First-principles data

When wurtzite CdSe in P63mc (-1% biaxial strain in the (10-10) plane) is calculated with DFT-PBEsol, the softest optical mode frequency at q = 0 (negative if unstable) is 31.43 cm-1.
When BaMgTe₂ in Pnma, #62 is calculated with DFT-HSE06, the calculated band gap Eg is 2.42 eV.
When CaCdLaAg in P4mm is calculated with DFT-PBEsol, the average DOS within approximately ±0.2 eV of the Fermi level is 0.781 states/eV per atom, the mean Fermi velocity ⟨vF⟩ is 3.676 10⁵ m/s, the G_Hill is 19.62 GPa, the VRH-averaged elastic modulus E is 51.19 GPa, the elastic tensor component C11 is 54.98 GPa and the elastic tensor component C12 is 33.55 GPa.
When Zr₂Cr₃Ir in R3̄m, #166 is calculated with DFT-PBEsol, the volume per atom is 15.0 Å³/atom.
When Hf₃ZrSe₅Te₃ in P3m1, #156 (using the Hf₃TiSe₅Te₃ cell parameters) is calculated with rVV10 (remark: without LO-TO splitting), the highest Γ-point phonon frequency is 238 cm-1.
We ran HSEsol+SOC on Sc6Sn2SiTe3 in C2/m (at 0.5 GPa) and found that its calculated band gap Eg is 0.00 eV.
We ran PBE0-1/3 on Ba₂RhVO₆ in Fm3̄m, #225 and found that its volume per atom is 12.2 Å³/atom.
When Sr2AuP in R-3m is calculated with rMS-RPBEl (remark: doubtful), the reciprocal of the direction-averaged inverse hole effective mass is 0.728 m_e.
When Al4AsS3 in I4/mmm (+1.2% uniaxial strain along [001]) is calculated with CHGNet 0.3.0 (machine-learned potential), the volume per atom is 18.8 Å³/atom.
When Ca₂AuMg in P4/mmm, #123 is calculated with PET-OMAD-S (machine-learned potential), the elastic tensor component C44 is 29.55 GPa, the Poisson's ratio (Voigt–Reuss–Hill average) is 0.284, the polycrystalline longitudinal elastic wave velocity vl is 3.577 km s⁻¹, the S-wave velocity of the polycrystalline material is 1.966 km s⁻¹ and the elastic Debye temperature θD is 222.1 K.
We ran DFT-PBEsol on Ba2SeH2 in P-3m1 (remark: without LO-TO splitting) and found that its highest Γ-point phonon frequency is 738 cm-1.
We ran rev-vdW-DF2 on Mg₂ScPd₃ in P4/mmm, #123 (+3% [110] uniaxial strain) (remark: doubtful) and found that its strain energy Es is 5.817 meV atom⁻¹.
When Sc₂Ti₂O₇ in C2/m, #12 (using the Sc₂Si₂O₇ cell parameters) is calculated with PBE0, the calculated band gap Eg is 6.18 eV.
When Cu₂InAlSeS₃ in P1, #1 is calculated with DFT-PBEsol (remark: doubtful), the orientationally averaged electronic relative permittivity εr,∞ is 8.929 and the isotropically averaged refractive index n(λ → ∞) is 2.988.
We ran DFT-r2SCAN on Rb2GeF4Br2 in I4/mmm (+1.5% biaxial strain in the (100) plane) and found that its ε(0) is 4.7.
When Cr₃N₂ in R3̄m, #166 is calculated with DFT-r2SCAN, the cell length a is 2.651 Å, the cell length c is 21.49 Å, the density is 7.005 g/cm³, the avg. NN distance rNN is 1.968 Å, the minimum distance from N to its nearest neighbors is 1.954 Å and the longest center-to-vertex distance in the N coordination polyhedron is 2.023 Å.